DFT results

## CaHfIrAl (F-43m)
OFR2 results
remark: doubtful
harmonic mean of the directional hole effective masses: 0.687 m0

## HfNiCuAl (F-43m)
r2SCAN results
remark: without LO-TO splitting
maximum zone-center phonon frequency (no LO-TO splitting): 277 cm^-1

## ScPd4InGa2 (P4/mmm)
MACE-MPA-0 (machine-learned potential) results
remark: without LO-TO splitting
maximum zone-center phonon frequency (no LO-TO splitting): 216 cm^-1

## Co2NiAl3 (C2/m)
HISS+SOC results
near-Fermi-level density of states (DOS, window half-width ≈ 0.2 eV): 0.198 states/eV per atom

## B3P2Sb (P3m1), -0.75% biaxial strain parallel to (0001)
HSE06 results
calculated bandgap: 0.76 eV

## Sr3CuAg2As3 (R32), -3% biaxial strain parallel to (10-10)
r²SCAN+rVV10 results
calculated bandgap: 0.00 eV

## CdInBiTe (R3m)
r2SCAN results
formation energy per atom: -0.30 eV atom⁻¹

## In2Ga3N3Bi2 (R3m)
r²SCAN+SOC results
volume: 19.3 Å³/atom

## SrPt2SiAl (I-4m2)
MS0 results
formation energy per atom: -0.91 eV atom⁻¹

## ZrPd2Au (I4/mmm)
EAM (force field) results
volume: 17.8 Å³/atom

## Co2Ge2STe3 (R3m)
SevenNet-0 (machine-learned potential) results
Hill-averaged shear modulus G_H: 6.23 GPa
Hill-averaged Young's modulus: 17.72 GPa
C11: 55.43 GPa
C12: 48.89 GPa
C13: 24.94 GPa
C33: 45.21 GPa

## Ca2La4Mn2ON (I4/mmm)
TPSS results
near-Fermi-level density of states (DOS, window half-width ≈ 0.2 eV): 1.043 states/eV per atom
spin polarization P close to the Fermi level: -21.87 %
maximum spin magnetic moment on a single atom: 4.030 μB

## CsPSSe2 (Immm), +1.6% uniaxial strain along [100]
r²SCAN+SOC results
strain energy: 0.644 meV atom⁻¹
tension-positive uniaxial stress: 0.364 GPa

## Pt2SnPb (P-6m2)
HSE06 results
calculated bandgap: 0.00 eV

## Sc3HfZn4 (P4/mmm)
HSE06 results
calculated bandgap: 0.00 eV

## Lu2Al2GaN5 (R-3m)
PBEsol results
average electron effective mass: 0.35 m0